Calculated properties

triclinic CdSnGeAsP in P1, electrons by r²SCAN with spin–orbit coupling (remark: The undoped crystal's own electrons and holes change the coefficient by 10 μV/K or more up to 10²⁰ per cm³ at 300 K, up to 10²⁰ at 600 K and up to 10²⁰ at 900 K, and the second set's often at heavier doping and lower temperature too. Those values hang on the overlap, and on giving electrons and holes the same relaxation time. r2SCAN can close a real gap. HSE06 gives these bands a gap of 0.04 eV) → Seebeck coefficient at 600 K (doping 1e+18 per cm³) -39 μV/K, Seebeck coefficient at 600 K (doping 1e+19 per cm³) -45 μV/K, Seebeck coefficient at 600 K (doping 1e+20 per cm³) -90 μV/K, Seebeck coefficient at 600 K (doping 1e+21 per cm³) -57 μV/K
trigonal TiAt₂ in P3̄m1, T/K = 300 by r²SCAN+rVV10 → median speed (heat carriers along the best direction) 0.92 km/s, median lifetime (heat carriers along the best direction) 18 ps
monoclinic Al₂S₃ in Cc, T/K = 600 by r²SCAN → lattice thermal conductivity within one 100 nm grain (a) 4.1 W/(m K), lattice thermal conductivity within one 100 nm grain (b) 3.2 W/(m K), lattice thermal conductivity within one 100 nm grain (c) 4.3 W/(m K)
rhombohedral Ta₃C₂ in R3̄m by PBEsol with spin–orbit coupling → plasma energy 5.0 eV, root mean square Fermi speed 0.68 ×10⁶ m/s, states of both spins at Fermi level 0.26 per eV per atom, electron phonon coupling lambda 0.35, transport electron phonon coupling 0.36, phonon energy below which half of the transport coupling lies 21 meV